Simulation summary

Within DD-RSH-CAM, interstitial Mg in BN (F-43m) is found to have a distance from the Mg atom to its nearest neighbour, B (charge +2) of 1.80 Å, a distance from the Mg atom to its nearest neighbour, N (charge +1) of 1.77 Å and a distance from the Mg atom to its nearest neighbour, N (charge 0) of 1.75 Å.